Cu2Ge3As2Te2 (space group Cmc21) / r2SCAN+rVV10 / width of the hyperbolic range of photon energy: 0.00 eV / chroma C*: 5 / lightness L*: 71 / redness a*: 1 / yellowness b*: 4 / share of sunlight that a flat surface absorbs: 57 %
Co14FeGe (space group P4/mmm) / r²SCAN / width of the hyperbolic range of photon energy: 0.00 eV / redness a*: -2 / least plasma energy over polarisations: 4.59 eV / ratio of the second-greatest to the greatest of the three principal plasma energies: 0.96 / share of sunlight that a flat surface absorbs: 30 % / plasmonic quality −ε1/ε2 at 555 nm: 0.50
WGe2 (space group I4/mmm) / r²SCAN / width of the hyperbolic range of photon energy: 0.00 eV / chroma C*: 2 / lightness L*: 80 / redness a*: 1 / yellowness b*: -2 / least plasma energy over polarisations: 2.68 eV
ordered In0.75Ga0.25Bi (space group P-43m) / r²SCAN / width of the hyperbolic range of photon energy: 0.00 eV / chroma C*: 4 / lightness L*: 78 / redness a*: 1 / yellowness b*: 4 / least plasma energy over polarisations: 3.41 eV